First-principles data

Formula & Symmetry & Case & Method & Initial slope of the equibiaxial stress–strain curve [GPa] \\
\hline
GaSb & #216 & in biaxial tension in (111), equal strains in the plane, free along its normal & r2SCAN & 124 \\
TiAl & #123 & L10 structure, in biaxial tension in (001), equal strains in the plane, free along its normal & r2SCAN & 195 \\